Calculated properties

MnHf₇O₁₆ (P1, triclinic) was studied in r2SCAN0, where its E_form equals -3.57 eV per atom. Y6Bi17PdO36 (P1) was studied in r2SCAN meta-GGA, where its E_form equals -1.82 eV per atom.